- free-standing 2H-MoTe2 monolayer with an adsorbed Au atom: rev-vdW-DF2 (remark: not checked against measurements) binding energy of the free neutral atom to the sheet (positive if bound) 1.27 eV
- Tl-substituted In2O3 (Ia-3, 3.12% of In atoms replaced, dopant density 9.5×10²⁰ cm⁻³), periodic neutral impurity centers of point group 2, first coordination shell of 6 O, pristine r2SCAN lattice vectors, non-SOC calculation: LAK on r²SCAN geometries (remark: not checked against measurements; another form is close in energy, and other methods may prefer it) host-band free-carrier density normalised to the dopant density 0.00
- SrO → Sr + O (gas phase): B2GP-PLYP-D3(BJ)//ωB97X-D3(BJ) (remark: not checked against measurements) energy required to break the bond at T = 0 K 4.23 eV
- pristine Ru(0001), reaction TiCl4 → TiCl3* + Cl* at a full inhibitor layer of (dimethylamino)trimethylsilane (bound by SiMe3(NMe2) → SiC5H14N* + ½ H2; 1.9 per nm²), less one molecule per cell,, at a gas pressure of 10 Pa, in a 1.57 nm² simulation cell: transition-state theory on r²SCAN+rVV10 (remark: not checked against measurements; an unconfirmed saddle; with estimated vibrations) k_B T² d ln k/dT for the reaction from the adsorbed state at 250 °C 0.59 eV, log10(A / s⁻¹) for the reaction from the adsorbed state at 250 °C 13.1, lg(k/s⁻¹) for the reaction starting from the adsorbed state, 250 °C 7.4, common logarithm of the rate coefficient for the reverse process (per second) at 250 °C 11.1, log10 of forward reaction events per site per second at 250 °C, disregarding the reverse reaction 4.2
- beta-Si3N4 (space group P63/m), Au_i, charge 0, spin 1/2, about C3h symmetry, nucleus: N with 3 Si at 1.74 to 1.75 Å, 2.88 Å from the atom with the most spin, mean of 6 alike: r²SCAN on HSE06 geometries ¹⁴N nuclear quadrupole coupling constant -2.27 MHz, net spin within the atom's Voronoi cell 0.032 electrons
- a free-standing (100) film of 12 cation layers cut from polar orthorhombic (Pmn21) HfO2, indexed on a 3.4 × 5.1 × 3.8 Å cell, bare: r²SCAN+rVV10 (remark: the same calculation in HSE06 missed its lab check; the k-mesh can miss a band edge) E_vac − E_VBM(bulk) averaged over both surfaces 5.74 eV
- Si(110):H with one Si–H bond per top-layer atom, reaction PH2(tBu) → PH(tBu)* + H* (opening one of the surface's Si-Si bonds; PH2(tBu) = (tert-butyl)phosphine), 1.25 nm² surface unit cell: r²SCAN+rVV10 (remark: this method missed its lab check on barriers) reaction barrier from the adsorbed state 1.58 eV, ΔE_TS (vs. separated reactants) 1.29 eV
- adsorbed silver cluster of 4 atoms on clean TaC(100), most stable flat-lying geometry: r²SCAN+rVV10 r_min(Ag-Ag) within the cluster 2.76 Å, shortest distance to a surface C atom 2.37 Å, Q_Bader of the cluster -0.39 e, cluster-projected net spin moment, Hirshfeld scheme 0.0 μ_B, energy to detach the cluster from the support with its shape held frozen (positive if bound) 4.86 eV